C8H8Cu2Mo4N4O13 in #2; r²SCAN+rVV10; monolayer thickness between outermost atomic centers 10.87 angstrom; repeat distance per layer in the bulk 8.84 angstrom; closest interlayer contact distance 2.25 angstrom
MoAs2O7 in #14; r²SCAN+U+rVV10; monolayer thickness between outermost atomic centers 5.98 angstrom; repeat distance per layer in the bulk 6.43 angstrom; closest interlayer contact distance 2.76 angstrom
IrWTe4 in #8; r²SCAN+rVV10; monolayer thickness between outermost atomic centers 3.79 angstrom; repeat distance per layer in the bulk 6.73 angstrom; closest interlayer contact distance 3.91 angstrom
ordered Zr0.5Ti0.5Se2 in #10; r²SCAN+rVV10; monolayer thickness between outermost atomic centers 3.13 angstrom; single-layer strain on separation from the parent crystal 0.0 %; repeat distance per layer in the bulk 6.11 angstrom; closest interlayer contact distance 3.65 angstrom